DFT results

1. PbTiN2 [P4/nmm]: HSE06 hybrid DFT calculated Eg 0.91 eV
2. β-CdAu: DFT (PBE) mean density of states in a window of roughly ±0.2 eV centred on EF 0.259 states/eV per atom, ⟨vF⟩ 15.15 10⁵ m/s
3. PdNiGeSi [P21/m]: DFT (PBE) a-axis length 5.488 Å, b-axis lattice constant 3.449 Å, lattice constant c 6.114 Å, mass per unit volume 7.628 g cm⁻³, mean NN distance 2.385 Å, ∠(a, c) of the conventional cell 90.31 °
4. YSc4N5 [R-3m], (0001) biaxial strain, ε = -1.5%: DFT (PBEsol) strain energy 8.067 meV per atom, direction-averaged in-plane stress σip (positive for tension) -7.236 GPa
5. Ba2YCu3O8 [P4/mmm], (001) biaxial strain, ε = +2%: r2SCAN meta-GGA mean density of states in a window of roughly ±0.4 eV centred on EF 0.475 states/eV per atom, strain energy 9.319 meV per atom, direction-averaged in-plane stress σip (positive for tension) 6.266 GPa
6. Mg2SnSiN4 [I-4], at 8 GPa: r2SCAN meta-GGA calculated minimum direct band gap 3.237 eV
7. W4S7Se [P3m1]: PBE+D3(BJ) atomic volume 17.7 A^3/atom
8. HfTiNb2N4 [Pmm2]: DFT (PBE) atomic volume 10.7 A^3/atom
9. 1T-PdSe2: DFT-LDA mean density of states in a window of roughly ±0.2 eV centred on EF 0.406 states/eV per atom, ⟨vF⟩ 5.898 10⁵ m/s
10. MnAl2TiO6 [R3], with the lattice vectors of MnNi2TiO6: DFT (PBEsol) mean NN distance 1.882 Å, ⟨d⟩ from the Al site to its 6 NNs 1.909 Å
11. CuFeH4 [Cmmm]: DFT (PBE) calculated Eg 0.00 eV
12. IrPt [R-3m], (10-10) biaxial strain, ε = -1.5%: r2SCAN meta-GGA mean density of states in a window of roughly ±0.2 eV centred on EF 1.186 states/eV per atom, ⟨vF⟩ 5.274 10⁵ m/s, strain energy 10.76 meV per atom, direction-averaged in-plane stress σip (positive for tension) -8.034 GPa
13. Sn2STe [Pm], with the lattice vectors of Ge2STe: DFT (PBE) mean NN distance 2.759 Å, mean first-shell distance at the Sn site 2.717 Å
14. LaScSe3 [P3m1]: DFT (PBEsol) atomic volume 25.4 A^3/atom
15. α-NiS [P6_3/mmc], +1.5% [1-100] uniaxial strain: DFT-LDA mean density of states in a window of roughly ±0.2 eV centred on EF 0.650 states/eV per atom, ⟨vF⟩ 3.355 10⁵ m/s, strain energy 0.867 meV per atom, axial stress under uniaxial loading (tensile positive) 1.434 GPa
16. TaWSe4 [P-6m2], +0.75% [11-20] uniaxial strain: PBE+D3(BJ) average lateral strain -0.192 %
17. SnPtTe4 [P2/m]: r2SCAN meta-GGA mean density of states in a window of roughly ±0.2 eV centred on EF 0.330 states/eV per atom
18. Cr3SnO8 [C2/m]: HSE03 net spin moment 0.50 μ_B/atom
19. B3 AlSb: GW (G₀W₀@PBEsol) calculated minimum direct band gap 2.184 eV; vs expt.: smallest direct gap 2.38 eV (sphalerite)
20. IrCu5Al6 [Pmmm]: DFT (PBE) atomic volume 13.5 A^3/atom
21. TaZr2C2N [P3m1]: TPSS (remark: doubtful: it includes the strain energy of another functional's geometry) enthalpy of formation -1.14 eV atom⁻¹
22. cubic RbNiF3 [Pm-3m]: PBE+U maximum site-projected spin moment 1.858 μ_B
23. Ge7Si [Pmm2], (100) biaxial strain, ε = -1.5%: DFT-LDA atomic volume 21.0 A^3/atom
24. Si2GeP4 [P2_1/m], under uniaxial strain of +4.5% in the [001] direction, other dimensions fixed: r2SCAN meta-GGA strain energy 15.02 meV per atom, axial stress under uniaxial loading (tensile positive) 4.864 GPa